DD-PBE0 on HSE06 geometries predicts that the Hf(Al)-Y(Al) complex in α-Al2O3 (charge 0, spin 1/2, about C3 symmetry, nucleus: O with 3 Al at 1.84 to 1.98 Å and 1 Hf at 2.04 Å, 2.04 Å from the atom with the most spin, mean of 3 alike) (remark: the sign means little, as η is near 1) has a ¹⁷O quadrupole coupling constant of 2.53 MHz.
LC-ωPBE-D3(BJ)/SMD//B3LYP-D4 predicts that aqueous Si-Si bond oxidation by H2O2 with added HCl in the SiH2(OH)-SiH3 cluster used to model silicon (3 further explicit waters, etchant at 1 mol/L, its parts already together, multistep oxidation) (remark: this method missed its lab check) has a reactant-complex free energy at 25 °C, referenced to the free reactants of 20.1 kJ/mol, a Gibbs energy of activation for TS1 measured from the separated reactants (Si-O formation and H transfer, 25 °C) of 34.9 kJ/mol, a Gibbs free energy of the first intermediate (adduct) relative to the separated reactants at 25 °C of 35.0 kJ/mol, a relative free energy at 25 °C of the adduct formed as the second intermediate, with the sum of the isolated reactants set to zero of 42.5 kJ/mol, a Gibbs energy of the third transition state relative to the separated reactants (2 Si-O bonds form, Si-Si breaks, O-O breaks and H transfer, 25 °C) of 112.5 kJ/mol and a free energy of the product complex with respect to the isolated reactants at 25 °C of -521.4 kJ/mol.
ωB97M-V/SMD//B3LYP-D4 predicts that Si–Si bond rupture in aqueous medium with HF2⁻ as the etching species (silicon represented by the cluster Si(SiH3)(OH)2–SiH3) (1 further explicit water, etchant at 1 mol/L, associative path) (remark: this method missed its lab check; with so few waters the barrier may be far off) has a gas-phase electronic contribution to the activation free energy at 25 °C of -102.0 kJ/mol, a continuum solvation term of the activation Gibbs energy ΔG‡ at 25 °C of 94.5 kJ/mol, a zero-point component ΔE_ZPE of the Gibbs activation energy at 25 °C of 8.6 kJ/mol, a thermal enthalpy correction to ΔG‡ (excluding ZPE) at 25 °C of -0.8 kJ/mol and an entropic contribution (−TΔS‡) to the Gibbs free energy of activation at 25 °C of 51.3 kJ/mol.
r2SCAN ΔSCF on r2SCAN+rVV10 geometries gives a Sn atom (in C6H18N3Sn; bonded to 3 N) of the adsorbed product of the step Sn(NMe2)4 → Sn(NMe2)3* + NMe2* on bare TiN(100) (coverage 0.86 per nm²) (remark: not checked against measurements; the product may have lower forms) a core-level Sn 3d5/2 binding-energy shift (relative to Sn bonded to 4 N in gaseous Sn(NMe2)4, after adding the adsorbate-free surface's work function) of -1.93 eV, an initial-state part of the Sn 3d5/2 shift (relative to Sn bonded to 4 N in gaseous Sn(NMe2)4, after adding the adsorbate-free surface's work function) of -0.09 eV and a final-state (screening) part of the Sn 3d5/2 shift (relative to Sn bonded to 4 N in gaseous Sn(NMe2)4, after adding the adsorbate-free surface's work function) of -1.84 eV.